Computed values

Crystal	Space group	Case	lab value	Functional	Result
YTaN2	P63/mmc	-	-	SCAN+rVV10	density of electronic states g(E) within roughly 0.4 eV on either side of the Fermi level 0.037 states/eV per atom
Pd<sub>3</sub>Fe	No. 194	-	Pd3Fe (phase not stated): ordered moment = 3 μB (for Fe)	AM05	density of electronic states g(E) within roughly 0.4 eV on either side of the Fermi level 0.900 states/eV per atom; DOS spin polarization near E<sub>F</sub> -43.08 %; largest local spin magnetic moment μ<sub>spin</sub> 3.209 μ_B
Ag<sub>5</sub>Se	No. 189	neutral silver vacancy defect (next to 9 Ag and 3 Se), cell size N<sub>atoms</sub> = 36	-	HSE12s	density of electronic states g(E) within roughly 0.4 eV on either side of the Fermi level 0.183 states/eV per atom
Al<sub>3</sub>AgSc<sub>4</sub>	No. 47	neutral aluminum on the scandium site (next to 4 Ag and 4 Al), cell size N<sub>atoms</sub> = 32	-	r²SCAN	density of electronic states g(E) within roughly 0.4 eV on either side of the Fermi level 0.609 states/eV per atom